Simulation summary

## monoclinic Tb2NdNa3Se6 (C2/m, monoclinic)
r2SCAN+rVV10 results
enthalpy of formation: -1.98 eV/atom

## rhombohedral Fe12P5 (R32, rhombohedral)
r2SCAN results
enthalpy of formation: -0.26 eV/atom

## hexagonal Pb3Zr5S (P63/mcm, hexagonal)
r2SCAN results
enthalpy of formation: -0.77 eV/atom

## SrGaAl3 (I4mm)
r2SCAN results
enthalpy of formation: -0.35 eV/atom

## cubic Ni2CoMg3 (Fd-3m, cubic)
r2SCAN results
enthalpy of formation: -0.08 eV/atom

## rhombohedral In2Ti2C (R-3m, rhombohedral)
r2SCAN results
enthalpy of formation: -0.60 eV/atom

## Fe3Ni2Pt4 (C2/m)
r2SCAN results
enthalpy of formation: -0.27 eV/atom

## Li6CeU2N6 (P-3)
r2SCAN results
enthalpy of formation: -1.15 eV/atom